* Si3N4 [P63/m], β-Si3N4-type structure, in shear on (11-20) along [0001], other stresses relaxed: HSE06 on r2SCAN geometries (remark: the same calculation in r2SCAN missed its lab check) theoretical shear strength estimated at the r2SCAN peak-stress strain 23.2 GPa
* Ru [P63/mmc], under a constant hydrostatic tension of 2 GPa, in shear on (0001) along [1-100], other stresses relaxed, stress and strain counted from the hydrostatic state: DFT-PBEsol (remark: not checked against measurements) τ_ideal (true shear stress, first peak) 18.1 GPa, engineering shear strain γ at the ideal shear strength 12.2 %
* CaF2 [Fm-3m], cubic fluorite, shear plane (001), shear direction [100], all other σij = 0: RPBE (remark: the same calculation in r2SCAN missed its lab check; in r2SCAN an instability sets in before the peak) τ_ideal (true shear stress, first peak) 6.37 GPa
* CoSi2 [Fm-3m], cubic fluorite, shear plane (001), shear direction [110], all other σij = 0: DFT (r2SCAN) (remark: this method missed its lab check; the structure may change to another form before the highest stress; in r2SCAN an instability sets in before the peak) τ_ideal (true shear stress, first peak) 29.3 GPa, ideal-strength-to-shear-modulus ratio 0.281
* AlN [P6_3mc], periodically ordered alloy containing 1 Mn_Al per 8 Al lattice sites, wurtzite, charge-neutral Al7MnN8 supercell, space group P3m1, (10-10)[-12-10] shear, other stress components relaxed: DFT (r2SCAN) (remark: not checked against measurements; earlier instabilities weren't tested) τ_ideal (true shear stress, first peak) 14.6 GPa, engineering shear strain γ at the ideal shear strength 21 %, relative change in theoretical shear strength compared with the undoped material -26.8 %
* Cu [Fm-3m], under (110)[1-10] shear, all other stress components relaxed: DFT-PBEsol (remark: the same calculation in r2SCAN missed its lab check) τ_ideal (true shear stress, first peak) 2.65 GPa
* TaAl3 [I4/mmm], D022 structure, in shear on (010) along [100], other stresses relaxed: DFT (r2SCAN) (remark: this method missed its lab check) τ_ideal (true shear stress, first peak) 25.0 GPa, ideal-strength-to-shear-modulus ratio 0.168
* SiO2 [P3_121], α-quartz phase, sheared on the (01-11) plane in the [2-1-10] direction, remaining stresses relaxed to zero: HSE06 on r2SCAN geometries (remark: the same calculation in r2SCAN missed its lab check; the indices depend on the axes' setting, which may be turned 180° about c from the usual one) theoretical shear strength estimated at the r2SCAN peak-stress strain 14.4 GPa